Within r2SCAN+D3(BJ), SnPtS2Te2 in No. 10 (-3.6% axial strain along [100] at fixed cross-section) is found to have a ΔE vs. the undeformed cell of 3.184 meV per atom and a uniaxial stress (tension positive) of -1.105 GPa.

Al2GeSe in No. 122 ((001) plane strained biaxially by +3%, remaining dimensions unchanged) was studied in DFT (r2SCAN), where its min. optical phonon freq. at Γ (imag. as negative) equals 99.97 1/cm, its one-third of the trace of the high-frequency dielectric tensor equals 9.491 and its direction-averaged n(0) equals 3.081.

BaIrCl6 in No. 166 was studied in SevenNet-0 (machine-learned potential), where its formation energy per atom equals -1.35 eV per atom.

Ga5NP4 in No. 44 was studied in PET-MAD-S 1.6 (machine-learned potential), where its G_Hill equals 58.30 GPa, its isotropic Young's modulus in the Voigt–Reuss–Hill (VRH) scheme equals 144.3 GPa, its ν_VRH equals 0.238, its hardness (Vickers, empirical estimate) equals 8.803 GPa, its polycrystalline longitudinal sound velocity equals 6.172 km/s and its v_t (polycrystal) equals 3.621 km/s.